Within PBEsol, a (010)-oriented ZrPt₄Pd surface in Cmcm (11.9 Å film) is found to have a surface energy of 2.47 J/m². The (100) surface of TaMo in C2/m (7.9 Å film) was studied in HISS (remark: doubtful: it includes the strain energy of another functional's geometry), where its surface energy equals 3.38 J/m². Within HISS, a (110)-oriented V₃W₅ surface in P4/mmm (8.7 Å film) (remark: doubtful: it includes the strain energy of another functional's geometry) is found to have a surface energy of 3.68 J/m². The (100) surface of MgCdSSe in Pmn21 (10.4 Å film) was studied in PBEsol, where its surface energy equals 0.43 J/m². a (010)-oriented SnPtS₂Te₂ surface in Imm2 (7.8 Å film) was studied in PET-OMat-S (machine-learned potential), where its surface energy equals 0.25 J/m². Within r2SCAN, a (10-11)-oriented Fe₈Al₃ surface in R-3m (6.9 Å film) (remark: doubtful: it includes the strain energy of another functional's geometry) is found to have a surface energy of 2.33 J/m². a (0001)-oriented Pd₆Ga₈Al surface in R-3 (10.3 Å film) was studied in HISS (remark: doubtful: it includes the strain energy of another functional's geometry), where its surface energy equals 1.38 J/m². a (100)-oriented CsNaHgTe₂ surface in I-4m2 (11.9 Å film) was studied in SCAN (remark: doubtful: it includes the strain energy of another functional's geometry), where its surface energy equals 0.26 J/m². The (101) surface of WRu3Si2 in P4/mmm (11.0 Å film) was studied in r²SCAN+SOC (remark: doubtful: it includes the strain energy of another functional's geometry), where its surface energy equals 2.84 J/m². a (010)-oriented MgBe₂Te₃ surface in Cc (6.3 Å film) was studied in HISS (remark: doubtful: it includes the strain energy of another functional's geometry), where its surface energy equals 0.42 J/m². Within r2SCAN, a (11-20)-oriented Sc₄RhAu₂Ag surface in R-3m (7.1 Å film) is found to have a surface energy of 1.22 J/m². Within LDA, a (110)-oriented Sc₅Ir₄Ga surface in P4/mmm (9.1 Å film) (remark: doubtful: it includes the strain energy of another functional's geometry) is found to have a surface energy of 2.05 J/m². a (010)-oriented Y₂ScAu surface in Imm2 (5.1 Å film) was studied in PBEsol, where its surface energy equals 1.07 J/m². Within PBEsol, the (100) surface of Ba2CuGe2O7 in P-421m (4.2 Å film) is found to have a surface energy of 0.74 J/m². Within r²SCAN+D3(BJ), a (110)-oriented CaNbRh₂ surface in P4/mmm (4.4 Å film) is found to have a surface energy of 1.61 J/m². Within LDA, a (010)-oriented Ca₂AlSi surface in Amm2 (6.6 Å film) is found to have a surface energy of 1.04 J/m². Within PET-MAD-S 1.6 (machine-learned potential), the (110) surface of Nb2Mo2CN3 in P2/m (5.1 Å film) is found to have a surface energy of 2.09 J/m². Within TM, the (100) surface of BiPO4 in Cmcm (10.5 Å film) (remark: doubtful: it includes the strain energy of another functional's geometry) is found to have a surface energy of 0.55 J/m². Within BEEF-vdW, a (11-20)-oriented Cd₃HgS₂Te₂ surface in P3m1 (8.7 Å film) (remark: doubtful: it includes the strain energy of another functional's geometry) is found to have a surface energy of 0.17 J/m². a (110)-oriented Sc₃TiIr₄ surface in P4/mmm (8.7 Å film) was studied in BLYP (remark: doubtful: it includes the strain energy of another functional's geometry), where its surface energy equals 1.45 J/m². Within r²SCAN+rVV10, a (11-20)-oriented W₂MoN₃ surface in P-6m2 (5.7 Å film) (remark: doubtful: it includes the strain energy of another functional's geometry) is found to have a surface energy of 2.27 J/m². Within HSE06, a (001)-oriented Pt₈PdAl₂ surface in C2/m (17.8 Å film) (remark: doubtful: it includes the strain energy of another functional's geometry) is found to have a surface energy of 1.96 J/m². Within PBEsol, a (10-11)-oriented Ca₄Ag₂Ga surface in R-3m (8.8 Å film) is found to have a surface energy of 0.72 J/m². a (100)-oriented BaRhIrSn₂ surface in I-4m2 (4.4 Å film) was studied in r2SCAN, where its surface energy equals 0.97 J/m². The (10-10) surface of ScAu5 in P-62m (4.3 Å film) was studied in WC (remark: doubtful: it includes the strain energy of another functional's geometry), where its surface energy equals 1.54 J/m². a (100)-oriented Hg₄ZnS₅ surface in I-4m2 (4.1 Å film) was studied in LDA (remark: doubtful: it includes the strain energy of another functional's geometry), where its surface energy equals 0.41 J/m². Within r²SCAN+SOC, the (010) surface of AcCN2F in P21/m (10.3 Å film) (remark: doubtful: it includes the strain energy of another functional's geometry) is found to have a surface energy of 0.78 J/m². a (100)-oriented HfTi₂Si₂ surface in P4/mbm (10.3 Å film) was studied in HSE06 (remark: doubtful: it includes the strain energy of another functional's geometry), where its surface energy equals 2.58 J/m². Within LDA, a (11-20)-oriented Ga₂NAs surface in R3m (7.2 Å film) (remark: doubtful: it includes the strain energy of another functional's geometry) is found to have a surface energy of 0.44 J/m². a (110)-oriented Hf₅Co₄Zn surface in P4/mmm (8.9 Å film) was studied in r2SCAN (remark: doubtful), where its surface energy equals 2.10 J/m². a (11-20)-oriented SrIrCuZn surface in R3m (8.6 Å film) was studied in PBEsol, where its surface energy equals 1.19 J/m². a (110)-oriented fcc ruthenium monohydride surface (8.4 Å film) was studied in HISS (remark: doubtful: it includes the strain energy of another functional's geometry), where its surface energy equals 2.38 J/m².